First-principles data

Calculations on a fluorine substitutional on oxygen (3-fold site) in ZrScSr2O6 (C2/m) (1 of 18 replaced) with hybrid DFT (HSE06) yield a mean density of states in a window of roughly ±0.4 eV centred on E_F of 0.547 states/eV per atom.
Calculations on the (100) surface of PrFeSi (P4/nmm) (4.0 Å film) with DFT-PBEsol (remark: doubtful) yield an E_surf of 1.5 J/m².